Crystal & Space group & System & Theory & Result \\
\hline
NiPdSb & P4/nmm & antimony-121 Mössbauer spectra & DFT (r2SCAN) & Sb isomer shift relative to InSb 1.20 mm/s; Mössbauer quadrupole coupling of antimony 2.12 mm/s; EFG tensor eigenvalue Vzz for Sb -4.84 ×10²¹ V/m²; EFG asymmetry parameter η at the Sb site 0.00 \\
La₃SbSe₂ & Immm & antimony-121 Mössbauer spectra & r²SCAN+rVV10 & Sb isomer shift relative to InSb 1.17 mm/s; Mössbauer quadrupole coupling of antimony -0.38 mm/s; EFG tensor eigenvalue Vzz for Sb 0.86 ×10²¹ V/m²; EFG asymmetry parameter η at the Sb site 0.84 \\
SbF3 & Imm2 & 121Sb Mössbauer spectrum & r²SCAN+rVV10 & Sb isomer shift relative to InSb -6.29 mm/s; Mössbauer quadrupole coupling of antimony 15.71 mm/s; EFG tensor eigenvalue Vzz for Sb -35.8 ×10²¹ V/m²; EFG asymmetry parameter η at the Sb site 0.38 \\
Ni₅SiSb & P4/mmm & antimony-121 Mössbauer spectra & DFT (r2SCAN) & Sb isomer shift relative to InSb 3.36 mm/s; Mössbauer quadrupole coupling of antimony 0.02 mm/s \\
Ti₂FePdSb₂ & I4̄2d & antimony-121 Mössbauer spectra & DFT (r2SCAN) & Sb isomer shift relative to InSb 2.68 mm/s; Mössbauer quadrupole coupling of antimony 1.88 mm/s; EFG tensor eigenvalue Vzz for Sb -4.29 ×10²¹ V/m²; EFG asymmetry parameter η at the Sb site 0.91 \\
Sc₄C₂SbTe & P6̄m2 & antimony-121 Mössbauer spectra & DFT (r2SCAN) & Sb isomer shift relative to InSb -0.46 mm/s; Mössbauer quadrupole coupling of antimony 14.63 mm/s; EFG tensor eigenvalue Vzz for Sb -33.4 ×10²¹ V/m²; EFG asymmetry parameter η at the Sb site 0.00 \\
Pd3CuSb & P21/m & 121Sb Mössbauer spectrum & DFT (r2SCAN) & Sb isomer shift relative to InSb 1.39 mm/s; Mössbauer quadrupole coupling of antimony -4.90 mm/s; EFG tensor eigenvalue Vzz for Sb 11.2 ×10²¹ V/m²; EFG asymmetry parameter η at the Sb site 0.13 \\
Ba₄SbP₂ & I4̄2d & antimony-121 Mössbauer spectra & r²SCAN+rVV10 & Sb isomer shift relative to InSb 0.69 mm/s; Mössbauer quadrupole coupling of antimony -0.54 mm/s; EFG tensor eigenvalue Vzz for Sb 1.22 ×10²¹ V/m²; EFG asymmetry parameter η at the Sb site 0.00 \\
YPt₃Sb & I4mm & antimony-121 Mössbauer spectra & DFT (r2SCAN) & Sb isomer shift relative to InSb 2.03 mm/s; Mössbauer quadrupole coupling of antimony 5.00 mm/s; EFG tensor eigenvalue Vzz for Sb -11.4 ×10²¹ V/m²; EFG asymmetry parameter η at the Sb site 0.00 \\
BaAu₃Sb & Cmcm & antimony-121 Mössbauer spectra & r²SCAN+rVV10 & Sb isomer shift relative to InSb 0.14 mm/s; Mössbauer quadrupole coupling of antimony 0.99 mm/s; EFG tensor eigenvalue Vzz for Sb -2.25 ×10²¹ V/m²; EFG asymmetry parameter η at the Sb site 0.70 \\
Ca₂HoSbO₆ & R3 & antimony-121 Mössbauer spectra & DFT (r2SCAN) & Sb isomer shift relative to InSb 8.31 mm/s; Mössbauer quadrupole coupling of antimony -0.32 mm/s; EFG tensor eigenvalue Vzz for Sb 0.74 ×10²¹ V/m²; EFG asymmetry parameter η at the Sb site 0.00 \\
GaMoSbO₆ & P4₂nm & antimony-121 Mössbauer spectra & DFT (r2SCAN) & Sb isomer shift relative to InSb 7.15 mm/s; Mössbauer quadrupole coupling of antimony -2.13 mm/s; EFG tensor eigenvalue Vzz for Sb 4.85 ×10²¹ V/m²; EFG asymmetry parameter η at the Sb site 0.34 \\
InSn₂Sb & I4̄2d & antimony-121 Mössbauer spectra & r²SCAN+rVV10 & Sb isomer shift relative to InSb -0.20 mm/s; Mössbauer quadrupole coupling of antimony -0.54 mm/s; EFG tensor eigenvalue Vzz for Sb 1.23 ×10²¹ V/m²; EFG asymmetry parameter η at the Sb site 0.00 \\
Ca₆GaSb₂ & P6̄2m & antimony-121 Mössbauer spectra & r²SCAN+rVV10 & Sb isomer shift relative to InSb 1.46 mm/s; Mössbauer quadrupole coupling of antimony -1.52 mm/s; EFG tensor eigenvalue Vzz for Sb 3.46 ×10²¹ V/m²; EFG asymmetry parameter η at the Sb site 0.00 \\
Pd₇BiSb₂ & I4/mmm & antimony-121 Mössbauer spectra & DFT (r2SCAN) & Sb isomer shift relative to InSb 1.70 mm/s; Mössbauer quadrupole coupling of antimony 2.06 mm/s; EFG tensor eigenvalue Vzz for Sb -4.70 ×10²¹ V/m²; EFG asymmetry parameter η at the Sb site 0.00 \\
Ba₂PbSbAs & P2₁/m & antimony-121 Mössbauer spectra & r²SCAN+rVV10 & Sb isomer shift relative to InSb -0.14 mm/s; Mössbauer quadrupole coupling of antimony 14.33 mm/s; EFG tensor eigenvalue Vzz for Sb -32.7 ×10²¹ V/m²; EFG asymmetry parameter η at the Sb site 0.49 \\
Ca₂GaSbSe₅ & Cmc2₁ & antimony-121 Mössbauer spectra & r²SCAN+rVV10 & Sb isomer shift relative to InSb -7.63 mm/s; Mössbauer quadrupole coupling of antimony 3.23 mm/s; EFG tensor eigenvalue Vzz for Sb -7.36 ×10²¹ V/m²; EFG asymmetry parameter η at the Sb site 0.27 \\
DyMo₂SbO₉ & C2/c & antimony-121 Mössbauer spectra & DFT (r2SCAN) & Sb isomer shift relative to InSb -3.77 mm/s; Mössbauer quadrupole coupling of antimony 17.48 mm/s; EFG tensor eigenvalue Vzz for Sb -39.9 ×10²¹ V/m²; EFG asymmetry parameter η at the Sb site 0.06 \\
Cs₂PdSb₂ & Cmcm & antimony-121 Mössbauer spectra & r²SCAN+rVV10 & Sb isomer shift relative to InSb 0.02 mm/s; Mössbauer quadrupole coupling of antimony -9.88 mm/s; EFG tensor eigenvalue Vzz for Sb 22.5 ×10²¹ V/m²; EFG asymmetry parameter η at the Sb site 0.08 \\
AuSbTe & P3m1 & antimony-121 Mössbauer spectra & r²SCAN+rVV10 & Sb isomer shift relative to InSb -3.25 mm/s; Mössbauer quadrupole coupling of antimony -0.85 mm/s; EFG tensor eigenvalue Vzz for Sb 1.94 ×10²¹ V/m²; EFG asymmetry parameter η at the Sb site 0.00 \\
SbAsTe₃ & Pnma & antimony-121 Mössbauer spectra & r²SCAN+rVV10 & Sb isomer shift relative to InSb -5.67 mm/s; Mössbauer quadrupole coupling of antimony -2.04 mm/s; EFG tensor eigenvalue Vzz for Sb 4.65 ×10²¹ V/m²; EFG asymmetry parameter η at the Sb site 0.67 \\
SrSn₂Sb & P4/mmm & antimony-121 Mössbauer spectra & r²SCAN+rVV10 & Sb isomer shift relative to InSb -1.82 mm/s; Mössbauer quadrupole coupling of antimony -11.79 mm/s; EFG tensor eigenvalue Vzz for Sb 26.9 ×10²¹ V/m²; EFG asymmetry parameter η at the Sb site 0.00 \\
Li4SbS4 & Cmcm & 121Sb Mössbauer spectrum & DFT (r2SCAN) & Sb isomer shift relative to InSb -2.57 mm/s; Mössbauer quadrupole coupling of antimony -1.63 mm/s; EFG tensor eigenvalue Vzz for Sb 3.72 ×10²¹ V/m²; EFG asymmetry parameter η at the Sb site 0.63 \\
Ti₅Si₂Sb & I4/mcm & antimony-121 Mössbauer spectra & DFT (r2SCAN) & Sb isomer shift relative to InSb 2.40 mm/s; Mössbauer quadrupole coupling of antimony -3.41 mm/s; EFG tensor eigenvalue Vzz for Sb 7.77 ×10²¹ V/m²; EFG asymmetry parameter η at the Sb site 0.00 \\